Calculated properties

Compound & Space group & Case & Method & Remark & Result \\
\hline
Zr2Ti2N3 & C2/m & (001) surface, 15.3 Å film & HSE06 hybrid DFT & doubtful: it includes the strain energy of another functional's geometry & surface energy σ 2.1 J/m^2 \\
monoclinic V$_4$CuAgGa$_2$ & Pm & - & r2SCAN meta-GGA & - & bulk modulus K 152 GPa \\
monoclinic BaCa$_4$Se$_5$ & C2/m & - & PET-OMAD-S (machine-learned potential) & - & atomic volume 27 Å3/atom \\
gallium antimonide & - & (100) slab, roughly 14 Å in thickness, outermost Sb sites occupied by P & vdW-DF-C09 & doubtful & work function φ 4.4 eV \\
tetragonal Ti$_3$WIr$_2$ & P4/mmm & - & DFT (PBEsol) & - & heat of formation -0.6 eV/atom \\
Lu3ScGe4 & Cm & - & PET-OMat-S (machine-learned potential) & - & atomic volume 21 Å3/atom \\
monoclinic Ti$_2$NbC & C2/m & - & OFR2 & - & density of states within about 0.2 eV of the Fermi energy 0.873 states/eV per atom; ⟨v$_F$⟩ 2.926 10⁵ m/s \\
CoNiCu6 & P3m1 & (11-20) surface, 5.0 Å film & r2SCAN meta-GGA & - & density of states within about 0.2 eV of the Fermi energy 0.519 states/eV per atom; spin polarization P close to the Fermi level -29.89 %; highest spin moment of any atom 2.089 μB \\